Simulation summary

| formula | case | functional | remark | Hf 4f7/2 CLS relative to the substrate component [eV] |
|---|---|---|---|---|
| pristine monoclinic HfO2(001) | surface Hf atom (bonded to 5 O, and to F and C of the adsorbate; 1.4 Å below the adsorbate-free surface's top heavy atom) beside reacted hexafluorobutadiene (split into C4F4 (on Hf and O) and 2 × F (on Hf)), coverage 0.95 per nm² | HSE06 ΔSCF on r2SCAN+rVV10 geometries | its lab check passed, but had no case like this; the surface is metastable, as it has a lower form; other products may be lower; less sure for a transition metal in a compound | 0.30 |